Computed values

According to r2SCAN+rVV10, Cr2PdTe4 [Fd-3m] has a μ0M of 0.36 T and a P(EF) of 6 %.
According to r2SCAN meta-GGA, FeN6Ti5 [C2/m] has a μ0M of 0.42 T and a P(EF) of -1 %.
At the r2SCAN meta-GGA level, AlCo8Y3 [R3m] shows a μ0M of 0.70 T and a P(EF) of -42 %.
At the r2SCAN+rVV10 level, Nb2Te3S [P3m1] shows a μ0M of 0.12 T and a P(EF) of -41 %.
At the r2SCAN meta-GGA level, IrNi2Pt3 [Cmmm] shows a μ0M of 0.38 T and a P(EF) of -20 %.
At the r2SCAN meta-GGA level, Fe2Ni5Rh [Pbam] shows a μ0M of 1.37 T and a P(EF) of -34 %.
According to r2SCAN meta-GGA, Ir3Ni [P4/mmm] has a μ0M of 0.083 T and a P(EF) of -12 %.
According to r2SCAN meta-GGA, B6Co21Mn2 [Fm-3m] has a μ0M of 1.50 T and a P(EF) of -49 %.
According to r2SCAN meta-GGA, CoNi12Al3 [P4/mmm] has a μ0M of 0.47 T and a P(EF) of -62 %.
At the r2SCAN meta-GGA level, Cu3Ni2Rh4 [C2/m] shows a μ0M of 0.57 T and a P(EF) of -33 %.
According to r2SCAN meta-GGA, BaLaAg3 [Cmcm] has a μ0M of 0.032 T and a P(EF) of 8 %.
At the r2SCAN+rVV10 level, As2La6PtSe3 [C2/m] shows a μ0M of 0.025 T and a P(EF) of 0.0 %.
According to r2SCAN+U, MnMoO6Tl [P312] has a μ0M of 0.34 T and a P(EF) of -5 %.
At the r2SCAN meta-GGA level, CoGaSr [C2/m] shows a μ0M of 0.22 T and a P(EF) of -15 %.
According to r2SCAN+rVV10, CsPuTe3Tl [P21/m] has a μ0M of 0.22 T and a P(EF) of 79 %.
According to r2SCAN meta-GGA, In2Ir2O7 [Fd-3m] has a μ0M of 0.19 T and a P(EF) of -100 %.
At the r2SCAN+rVV10 level, Br4Cs2O2Pu [P21/c] shows a μ0M of 0.080 T.
At the r2SCAN+rVV10 level, KIrCl6 [F-43m] shows a μ0M of 0.11 T and a P(EF) of -100 %.
According to r2SCAN meta-GGA, EuF3Li [Pm-3m] has a μ0M of 1.46 T.
According to r2SCAN+U, F6LiNaU [P42nm] has a μ0M of 0.18 T.
At the r2SCAN meta-GGA level, Co5Ir [Pmmn] shows a μ0M of 1.74 T and a P(EF) of -66 %.
At the r2SCAN+rVV10 level, Ce3K3Se8Th [R-3m] shows a μ0M of 0.023 T.
According to r2SCAN meta-GGA, Fe4NbP2 [P42/mnm] has a μ0M of 1.21 T and a P(EF) of -39 %.
According to r2SCAN meta-GGA, AlEu3MnS7 [P63] has a μ0M of 0.99 T and a P(EF) of 100 %.